Q: What does RPBE-D3//r²SCAN+rVV10 give for Hf(NEtMe)4 adsorbed on amorphous HfO2 with 6.7 OH per nm² (coverage 0.42 per nm², reacted: HfC12H33N4 (with H from the surface, on O)) (remark: not checked against measurements; one small patch, and a learned potential made the glass; other products may be lower)?
A: The reactive adsorption energy from the gas (negative if exothermic) is -2.26 eV.

Q: What does r²SCAN+rVV10 give for clean p(2×2) Ge(100) with tilted (buckled) surface dimers and adsorbed O2 (coverage 0.78 per nm², reacted: split into 2 × O (on Ge), 1 O-O bond opened) (remark: this method missed its lab check; other products may be lower)?
A: The reactive adsorption energy from the gas (negative if exothermic) is -5.18 eV.

Task: estimate the rev-vdW-DF2//r²SCAN+rVV10 result for TiCl4 on the bare (001) surface of anatase TiO2 (coverage 0.78 per nm², reacted: split into TiCl2 (on O) and 2 × Cl (on Ti), 2 Ti-Cl bonds opened) (remark: not checked against measurements; the real surface's reconstruction is left out; other products may be lower).
Answer: reactive adsorption energy from the gas (negative if exothermic) -3.45 eV

Q: What does RPBE-D3//r²SCAN+rVV10 give for XeF2 adsorbed on bare Si(100), with buckled dimers (p(2×2)) (coverage 0.85 per nm², reacted: split into Xe (unbound) and 2 × F (on Si), 2 Xe-F bonds opened) (remark: the same calculation in r2SCAN+rVV10 missed its lab check)?
A: The reactive adsorption energy from the gas (negative if exothermic) is -7.66 eV.

Q: What does vdW-DF2 give for N2O adsorbed on bare RuAl(110) (coverage 1.00 per nm², reacted: split into N2 (on Ru) and O (on Al and Ru), 1 N-O bond opened) (remark: the same calculation in r2SCAN+rVV10 missed its lab check; other products may be lower)?
A: The reactive adsorption energy from the gas (negative if exothermic) is -4.56 eV.

Q: What does HSE06-D3//r²SCAN+rVV10 give for Si0.5Ge0.5(100) with OH on each dimer's Si and H on its Ge, on alternate sides of the row, with adsorbed H2O2 (coverage 0.82 per nm², reacted: split into O (on Si), OH (on Si) and OH2 (with OH from the surface, unbound), 1 O-O and 1 O-H bonds opened) (remark: not checked against measurements; one random arrangement of the alloy; other products may be lower)?
A: The reactive adsorption energy from the gas (negative if exothermic) is -5.55 eV.

Q: What does r²SCAN+rVV10 give for Hf(MeCp)2Me(OMe) adsorbed on bare W(110) (coverage 0.67 per nm², reacted: split into HfC13H17O (on W) and CH3 (on W), 1 Hf-C bond opened) (remark: this method missed its lab check; other products may be lower)?
A: The reactive adsorption energy from the gas (negative if exothermic) is -3.08 eV.

Q: What does vdW-DF2 give for C2H5SH adsorbed on the clean RuO2(110) surface (coverage 0.85 per nm², reacted: split into C2H5S (on Ru) and H (on O), 1 S-H bond opened) (remark: the same calculation in r2SCAN+rVV10 missed its lab check; other products may be lower)?
A: The reactive adsorption energy from the gas (negative if exothermic) is -1.93 eV.

Q: What does HSE06-D3//r²SCAN+rVV10 give for SiCl2 adsorbed on bare α-Al2O3(0001) (coverage 0.73 per nm², reacted: split into Si (on O) and 2 × Cl (on Al), 2 Si-Cl bonds opened) (remark: not checked against measurements)?
A: The reactive adsorption energy from the gas (negative if exothermic) is -4.34 eV.

Q: What does vdW-DF2 give for the HCl adsorption complex on clean Al(111) (coverage 0.91 per nm², reacted: split into Cl (on Al) and H (on Al), 1 Cl-H bond opened) (remark: the same calculation in r2SCAN+rVV10 missed its lab check; other products may be lower)?
A: The reactive adsorption energy from the gas (negative if exothermic) is -1.46 eV.

Task: estimate the vdW-DF2 result for SiHMe3 adsorbed on bare cubic TaN(100), distorted (coverage 0.65 per nm², reacted: split into SiC3H9 (on N) and H (on Ta), 1 Si-H bond opened) (remark: the same calculation in r2SCAN+rVV10 missed its lab check; the thin slab distorts; the surface is metastable, as it has a lower form; other products may be lower).
Answer: reactive adsorption energy from the gas (negative if exothermic) -0.90 eV

Q: What does vdW-DF2 give for adsorbed HCOOH on clean CoSi2(111) with a Si–Co–Si triple layer as the outermost layer (coverage 0.91 per nm², reacted: split into OH (on Si) and CHO (on Co and Si), 1 C-O bond opened) (remark: not checked against measurements; other products may be lower)?
A: The reactive adsorption energy from the gas (negative if exothermic) is -0.94 eV.